First-principles data

Formula	Space group	Functional	Formation energy referenced to the P42/mnm phases of SnO<sub>2</sub> and ZrO<sub>2</sub> [meV/atom]
orthorhombic SnZr<sub>3</sub>O<sub>8</sub>	No. 71	DFT (LDA)	21.78